[PET-OMAD-S (machine-learned potential)] tetragonal TaHfSi2P2 in P4mm: enthalpy of formation = -0.81 eV/atom
[MACE-MPA-0 (machine-learned potential)] hexagonal KTaO2 in P63/mmc: enthalpy of formation = -2.03 eV/atom
[r2SCAN] monoclinic ordered Sn0.2Ge0.7Si0.1 in Cm: enthalpy of formation = 0.04 eV/atom
[LDA] TiMoTaSe6 in P3m1 (remark: doubtful: it includes the strain energy of another functional's geometry): enthalpy of formation = -0.79 eV/atom
[SCAN] BaAs2Te4 in R-3m (remark: doubtful: it includes the strain energy of another functional's geometry): enthalpy of formation = -0.41 eV/atom
[r²SCAN+rVV10+SOC] Pb2Zn3STe4 in R3m: enthalpy of formation = -0.38 eV/atom
[r2SCAN] rhombohedral NbWCuAl3 in R3m: enthalpy of formation = -0.31 eV/atom
[r²SCAN+rVV10] ScTiFe4 in F-43m (remark: doubtful): enthalpy of formation = -0.22 eV/atom